At the r²SCAN+rVV10 shifted to the HSE06 gap level, BaSrTe2 (P4/mmm) shows a theoretical onset above band gap of 0.38 eV, an onset of direct absorption at 10 per μm of 3.06 eV, a direct absorption at 589 nm of 0.00 per μm and an efficiency of an ideal solar cell 0.5 μm thick by direct absorption of 8.5 %.
At the r²SCAN+rVV10 shifted to the HSE06 gap level, Ba5Ge2Te2 (Cmce) shows a theoretical onset above band gap of 0.03 eV, an onset of direct absorption at 10 per μm of 1.37 eV, a direct absorption at 589 nm of 20 per μm and an efficiency of an ideal solar cell 0.5 μm thick by direct absorption of 24.6 %.
According to r²SCAN+rVV10 shifted to the HSE06 gap, Na2NbTaTe4 (P-6m2) has a theoretical onset above band gap of 0.35 eV, an onset of direct absorption at 10 per μm of 1.43 eV, a direct absorption at 589 nm of 29 per μm and an efficiency of an ideal solar cell 0.5 μm thick by direct absorption of 18.9 %.
According to r²SCAN+U shifted to the HSE06 gap, Mn3O4 (manganese(II,III) oxide) (C2/m) has a theoretical onset above band gap of 0.31 eV, an onset of direct absorption at 10 per μm of 2.72 eV, a direct absorption at 589 nm of 0.00 per μm and an efficiency of an ideal solar cell 0.5 μm thick by direct absorption of 10.0 %.
At the r²SCAN+rVV10 shifted to the HSE06 gap level, MnC12N4H8Se2Cl2 (P-1) shows a theoretical onset above band gap of 0.01 eV, an onset of direct absorption at 10 per μm of 3.57 eV, a direct absorption at 589 nm of 0.00 per μm and an efficiency of an ideal solar cell 0.5 μm thick by direct absorption of 6.4 %.
At the r²SCAN shifted to the HSE06 gap level, 6H-perovskite Ba3LaO9Ru2 shows a theoretical onset above band gap of 0.28 eV, an onset of direct absorption at 10 per μm of 1.97 eV, a direct absorption at 589 nm of 7.6 per μm and an efficiency of an ideal solar cell 0.5 μm thick by direct absorption of 20.0 %.
At the r²SCAN shifted to the HSE06 gap level, Al2InP3 (Cc) shows a theoretical onset above band gap of 0.83 eV, an onset of direct absorption at 10 per μm of 3.58 eV, a direct absorption at 589 nm of 0.00 per μm and an efficiency of an ideal solar cell 0.5 μm thick by direct absorption of 2.4 %.
At the r²SCAN shifted to the HSE06 gap + spin-orbit coupling level, LaSnTe3 (C2/m) shows a theoretical onset above band gap of 0.64 eV, an onset of direct absorption at 10 per μm of 1.70 eV, a direct absorption at 589 nm of 27 per μm and an efficiency of an ideal solar cell 0.5 μm thick by direct absorption of 4.6 %.
At the r²SCAN+rVV10 shifted to the HSE06 gap level, Ce2MgRb2Se6 (C2/m) shows a theoretical onset above band gap of 0.15 eV, an onset of direct absorption at 10 per μm of 2.29 eV, a direct absorption at 589 nm of 0.20 per μm and an efficiency of an ideal solar cell 0.5 μm thick by direct absorption of 18.2 %.
According to r²SCAN+rVV10 shifted to the HSE06 gap, AsSe2 (C2/m) has a theoretical onset above band gap of 0.47 eV, an onset of direct absorption at 10 per μm of 1.83 eV, a direct absorption at 589 nm of 15 per μm and an efficiency of an ideal solar cell 0.5 μm thick by direct absorption of 19.2 %.
According to r²SCAN+U shifted to the HSE06 gap, Cr9Fe3O19Sr (P6_3/mmc) has a theoretical onset above band gap of 0.28 eV, an onset of direct absorption at 10 per μm of 2.48 eV, a direct absorption at 589 nm of 0.67 per μm and an efficiency of an ideal solar cell 0.5 μm thick by direct absorption of 20.0 %.
At the r²SCAN shifted to the HSE06 gap level, HoZnAsO (P4/nmm) (remark: 4f levels left out) shows a theoretical onset above band gap of 0.66 eV, an onset of direct absorption at 10 per μm of 2.92 eV, a direct absorption at 589 nm of 0.072 per μm and an efficiency of an ideal solar cell 0.5 μm thick by direct absorption of 10.1 %.
At the r²SCAN+rVV10 shifted to the HSE06 gap level, K4La3NpS8 (R-3m) shows a theoretical onset above band gap of 0.08 eV, an onset of direct absorption at 10 per μm of 4.25 eV, a direct absorption at 589 nm of 0.78 per μm and an efficiency of an ideal solar cell 0.5 μm thick by direct absorption of 19.3 %.
According to r²SCAN+rVV10 shifted to the HSE06 gap, Na2Pb2S6U (C2/m) has a theoretical onset above band gap of 0.53 eV, an onset of direct absorption at 10 per μm of 2.63 eV, a direct absorption at 589 nm of 0.15 per μm and an efficiency of an ideal solar cell 0.5 μm thick by direct absorption of 12.5 %.
According to r²SCAN+rVV10 shifted to the HSE06 gap, BiF4 (I4/mmm) has a theoretical onset above band gap of 0.44 eV, an onset of direct absorption at 10 per μm of 2.83 eV, a direct absorption at 589 nm of 0.00 per μm and an efficiency of an ideal solar cell 0.5 μm thick by direct absorption of 5.8 %.
At the r²SCAN shifted to the HSE06 gap level, Cr3S5Tl (C2/m) shows a theoretical onset above band gap of 0.74 eV, an onset of direct absorption at 10 per μm of 2.59 eV, a direct absorption at 589 nm of 0.10 per μm and an efficiency of an ideal solar cell 0.5 μm thick by direct absorption of 10.9 %.